Cu4WSe5 in P-42_1m / r2SCAN+rVV10 (remark: the magnetic order is undecided) / magnetic moment: 0.02 μB/atom
SrB2O3(OH)2 in P2_1 / optB86b-vdW / magnetic moment: 0.00 μB/atom